First-principles data

diamond cubic Si in Fd-3m, B on Si's site next to Zn on Si's site, charge 0, spin 1/2, about Cs symmetry, nucleus: Si with 3 Si at 2.32 to 2.36 Å and 1 Zn at 2.42 Å, with the most spin, mean of 2 alike; r2SCAN on HSE06 geometries (remark: the ground state is unsure; probably depends on the cell's size; the isotropic part lacks core polarization); ²⁹Si isotropic hf coupling (A$_{xx}$ + A$_{yy}$ + A$_{zz}$)/3: -47.3 MHz; silicon-29 dipolar hyperfine coupling constant (A∥ − A$_{iso}$)/2: -17.3 MHz
quartz (SiO$_2$) in P3$_2$21, #154, B substitutional on Si, charge 0, spin 1/2, about C1 symmetry, nucleus: Si with 4 O at 1.61 Å, 4.14 Å from the atom with the most spin; r2SCAN on HSE06 geometries (remark: the isotropic part lacks core polarization); ²⁹Si isotropic hf coupling (A$_{xx}$ + A$_{yy}$ + A$_{zz}$)/3: -1.00 MHz; silicon-29 dipolar hyperfine coupling constant (A∥ − A$_{iso}$)/2: -0.36 MHz
4H-SiC in P6$_3$mc, #186, vacancy-Mg pair ($\mathrm{V_{C}}$–$\mathrm{Mg_{Si}}$), 4H polytype, charge -1, spin 1/2, on the hexagonal site of C and the quasi-cubic site of Si, about Cs symmetry, nucleus: Si with 4 C at 1.88 to 1.89 Å, 6.26 Å from the atom with the most spin, mean of 2 alike; r2SCAN on HSE06 geometries (remark: the isotropic part lacks core polarization); ²⁹Si isotropic hf coupling (A$_{xx}$ + A$_{yy}$ + A$_{zz}$)/3: -17.1 MHz; silicon-29 dipolar hyperfine coupling constant (A∥ − A$_{iso}$)/2: -1.28 MHz
beta-Si$_3$N$_4$ in P6$_3$/m, #176, H-Ti pair ($\mathrm{H_{i}}$–$\mathrm{Ti_{Si}}$), charge -2, spin 1/2, about Cs symmetry, nucleus: Si with 4 N at 1.63 to 1.76 Å, 3.02 Å from the atom with the most spin, mean of 2 alike; DD-PBE0 on HSE06 geometries (remark: the isotropic part lacks core polarization); ²⁹Si isotropic hf coupling (A$_{xx}$ + A$_{yy}$ + A$_{zz}$)/3: -1.63 MHz; silicon-29 dipolar hyperfine coupling constant (A∥ − A$_{iso}$)/2: 0.65 MHz
Si$_2$N$_2$O in Cmc2$_1$, #36, vacancy-O pair ($\mathrm{V_{N}}$–$\mathrm{O_{N}}$), charge +1, spin 1/2, about C1 symmetry, nucleus: Si with 1 O at 1.63 Å and 1 N at 1.74 Å, 2.56 Å from the atom with the most spin; PBEsol on HSE06 geometries (remark: this charge is never the stable one; the isotropic part lacks core polarization); ²⁹Si isotropic hf coupling (A$_{xx}$ + A$_{yy}$ + A$_{zz}$)/3: 4.15 MHz; silicon-29 dipolar hyperfine coupling constant (A∥ − A$_{iso}$)/2: -25.8 MHz